Simulation summary

Hf3Si2N6 (R-3m)
functional: r2SCAN meta-GGA
formation energy from the elements: -1.5 eV atom⁻¹